Calculated properties

We ran RPBE//r2SCAN+rVV10 on the reaction AlCH3(g) + H* → AlH(CH3)* (insertion in a surface bond) at a surface Si atom on H-covered 4H-SiC(11-20) (1.07 nm² cell) (remark: not checked against measurements) and found that its adsorption energy before reaction (negative if bound) is 0.07 eV and its reaction energy (from the separated reactants to the product) is -0.60 eV. When the etch step (*O)SiF3 + FNO(g) → *ONO + SiF4(g) (FNO breaking the last Si-O back bond; once the site has reacted with 2 HF) on amorphous SiO2 surface with 4.1 fluorine atoms per square nanometer (at the Si that starts bonded to F at 1.56, F at 1.57, F at 1.57 and O at 1.60 Å, whose 1.60 Å bond breaks, 1.45 nm² cell) is calculated with r2SCAN+rVV10 (remark: not checked against measurements; one patch of a glass that a learned potential made; one site of one small amorphous model; the surface is metastable, as it has a lower form), the adsorption energy before reaction (negative if bound) is -0.40 eV, the reaction energy (from the separated reactants to the separated products) is 0.21 eV, the reaction energy (from the separated reactants to the separated products, at the best site found) is -0.01 eV and the reaction energy (from the separated reactants to the adsorbed products, before desorption) is -0.02 eV. When the etch step HF(g) → F (on 1 Al) + H (on 1 O), with the surface's O-Al and O-Al parted (HF splitting its H-F bond, starting over Al and O) on amorphous Al2O3 surface with 7.2 fluorine atoms per square nanometer (1.11 nm² cell) is calculated with rev-vdW-DF2//r2SCAN+rVV10 (remark: not checked against measurements; one patch of a glass that a learned potential made; the surface is metastable, as it has a lower form), the adsorption energy before reaction (negative if bound) is -0.92 eV and the reaction energy (from the separated reactants to the product) is -1.35 eV. When the reaction Ge2H6(g) → Ge2H5* + H* (dissociative adsorption) at two top atoms that face each other across a trough (bare Si and bare Si) on Si(110) with H termination away from the reaction site (1.25 nm² cell) is calculated with rev-vdW-DF2//r2SCAN+rVV10 (remark: not checked against measurements), the adsorption energy before reaction (negative if bound) is -0.49 eV and the reaction energy (from the separated reactants to the product) is -2.63 eV. We ran HSE06-D3(BJ)//r2SCAN+rVV10 on the ligand transfer F* + SiCl(CH3)3 → Cl* + SiF(CH3)3, which hands Cl to a top Hf atom (originally bonded to 6 F) on HfF4 in the amorphous phase (1.39 nm² cell) (remark: not checked against measurements; one site of one small amorphous model) and found that its adsorption energy before reaction (negative if bound) is -0.84 eV, its reaction energy (from the separated reactants to the separated products) is -0.20 eV, its reaction energy (from the separated reactants to the adsorbed products, before desorption) is -1.14 eV and its desorption energy of the gaseous product is 0.94 eV. When the reaction P(SiH3)3(g) → P(SiH3)2* + SiH3* (dissociative adsorption) at the two atoms of one dimer (bare Ge and bare Ge) on 2×1-reconstructed Ge(001), otherwise H-terminated (2.56 nm² cell) is calculated with rev-vdW-DF2//r2SCAN+rVV10 (remark: not checked against measurements), the adsorption energy before reaction (negative if bound) is -1.24 eV and the reaction energy (from the separated reactants to the product) is -1.74 eV. When the reaction O-H* + ZnMe2 → O-ZnMe* + CH4 (first ligand exchange) on hydroxylated rutile SnO2(110), with 4.7 terminal OH and 4.7 bridging OH per nm² (1.29 nm² cell) is calculated with RPBE//r2SCAN+rVV10 (remark: not checked against measurements; sensitive to the slab's thickness), the adsorption energy before reaction (negative if bound) is 0.34 eV, the reaction energy (from the separated reactants to the separated products) is -1.09 eV, the reaction energy (from the separated reactants to the adsorbed products, before desorption) is -0.85 eV and the desorption energy of the gaseous product is -0.24 eV. When the reaction N-Zr(C5H5)(NH2)(NMe2)* + NH3 → N-Zr(C5H5)(NH2)2* + HNMe2 (co-reactant's ligand exchange; following N-H* + ZrCp(NMe2)3 → N-Zr(C5H5)(NMe2)2* + HNMe2 and then N-Zr(C5H5)(NMe2)2* + NH3 → N-Zr(C5H5)(NH2)(NMe2)* + HNMe2; the grafted Zr is bonded to one NH of the surface) on (0001) surface of β-Si3N4 covered with NH2 (6.0 nm⁻²) and NH (6.0 nm⁻²) (1.50 nm² cell) is calculated with rev-vdW-DF2//r2SCAN+rVV10 (remark: not checked against measurements), the adsorption energy before reaction (negative if bound) is -0.37 eV, the reaction energy (from the separated reactants to the separated products) is 0.34 eV, the reaction energy (from the separated reactants to the separated products, at the best site found) is 0.20 eV, the reaction energy (from the separated reactants to the adsorbed products, before desorption) is 0.18 eV and the desorption energy of the gaseous product is 0.16 eV. We ran r2SCAN+rVV10 on the reaction O-H* + FeCp2 → O-Fe(C5H5)* + CpH (first ligand exchange) on monoclinic HfO2(-111) with hydroxyl coverages of 2.3 OH/nm² (terminal) and 2.3 OH/nm² (bridging) (1.31 nm² cell) (remark: not checked against measurements) and found that its adsorption energy before reaction (negative if bound) is -0.86 eV, its reaction energy (from the separated reactants to the separated products) is 0.79 eV and its reaction energy (from the separated reactants to the separated products, at the best site found) is 0.68 eV. We ran rev-vdW-DF2//r2SCAN+rVV10 on the etch step CH3Cl(g) → CH3 (on 1 As) + Cl (on 1 Ga) (CH3Cl breaking its C-Cl bond) on bare GaAs(110) (1.35 nm² cell) (remark: not checked against measurements) and found that its adsorption energy before reaction (negative if bound) is -0.44 eV and its reaction energy (from the separated reactants to the product) is -1.33 eV. We ran rev-vdW-DF2//r2SCAN+rVV10 on the ligand transfer F* + SiI4 → I* + SiFI3, which hands I to a top La atom (originally bonded to 9 F) on LaF3 surface with (0001) orientation (1.33 nm² cell) (remark: not checked against measurements) and found that its adsorption energy before reaction (negative if bound) is -0.61 eV. When the reaction Si2H6(g) → SiH3* + SiH3* (dissociative adsorption; SiH3 goes to the In atom and SiH3 to the Sb atom) at two bonded surface atoms (bare In and bare Sb) on clean InSb (110) (1.80 nm² cell) is calculated with HSE06-D3(BJ)//r2SCAN+rVV10 (remark: not checked against measurements), the adsorption energy before reaction (negative if bound) is -0.73 eV and the reaction energy (from the separated reactants to the product) is -0.96 eV.